DFT results

VFePdNi in P2/m, no. 10, lattice fixed to that of MnFePdNi by PBEsol → density of states within about 0.2 eV of the Fermi level 1.009 states/eV per atom, mean Fermi velocity 2.682 10⁵ m/s, spin polarisation near the Fermi level -12.14 %, shear modulus (Hill average) 90.03 GPa, Young's modulus (Hill average) 232.4 GPa, largest spin moment on one atom 2.586 μB
Ba₂IrCuAl₄ in Amm2, no. 38 by PBEsol → density of states within about 0.2 eV of the Fermi level 0.570 states/eV per atom
Ni₅CuGa₄ in P4/mmm, no. 123 by N12 → density of states within about 0.2 eV of the Fermi level 0.454 states/eV per atom
Hf₂ZrTi₃Sn₃ in Amm2, no. 38 by HSE06 → density of states within about 0.2 eV of the Fermi level 0.445 states/eV per atom
CrFe₅Si₂ in I4/mmm, no. 139 by PBEsol (remark: doubtful) → density of states within about 0.2 eV of the Fermi level 0.926 states/eV per atom, spin polarisation near the Fermi level 2.30 %, shear modulus (Hill average) 119.3 GPa, Young's modulus (Hill average) 308.3 GPa, elastic constant C11 416.5 GPa, elastic constant C12 69.74 GPa
CoSn4 in Ccce, on the lattice of AuSn4 by LDA → density of states within about 0.2 eV of the Fermi level 0.599 states/eV per atom
Nb4P5 in I4/m, -1% biaxial strain in the (001) plane by r²SCAN → density of states within about 0.2 eV of the Fermi level 0.531 states/eV per atom
NbCrMo₄ in Cmmm, no. 65 by r²SCAN → density of states within about 0.2 eV of the Fermi level 0.538 states/eV per atom, shear modulus (Hill average) 111.0 GPa, Young's modulus (Hill average) 290.0 GPa, Poisson's ratio (Hill average) 0.306, longitudinal speed of sound in a polycrystal 6.451 km/s, transverse speed of sound in a polycrystal 3.408 km/s
Hf₃VFe₄ in P4/mmm, no. 123 by r²SCAN (remark: doubtful) → density of states within about 0.2 eV of the Fermi level 0.595 states/eV per atom, spin polarisation near the Fermi level 12.76 %, largest spin moment on one atom 2.404 μB, orbital moment of the most magnetic element 0.028 μB
Co3Ni in P-6m2, -0.5% biaxial strain in the (0001) plane by r2SCAN-L → density of states within about 0.2 eV of the Fermi level 0.882 states/eV per atom, mean Fermi velocity 3.239 10⁵ m/s, spin polarisation near the Fermi level -68.62 %, largest spin moment on one atom 1.727 μB, energy relative to the unstrained cell 1.135 meV/atom, mean in-plane stress, positive in tension -2.375 GPa
PdHF₆ in C2/m, no. 12, (001)-plane biaxial strain: -1.5% by optB88-vdW (remark: doubtful: the average over energy may be far from the value at the Fermi level itself, and can even change the other way) → density of states within about 0.2 eV of the Fermi level 0.747 states/eV per atom
Mg2AgO6Cl in R3 by PBEsol → density of states within about 0.2 eV of the Fermi level 0.892 states/eV per atom